With r2SCAN+rVV10, we obtain for CF2 adsorbed on amorphous SiO2 with 4.1 Si-CH3 per nm² (coverage 0.69 per nm², intact) (remark: one small patch, and a learned potential made the glass; at best metastable, as a reacted form is lower in r2SCAN+rVV10) a smallest interatomic distance between non-bonded adsorbate C and surface O atoms of 2.84 Å and a largest change in C–F bond distance upon adsorption of -0.004 Å.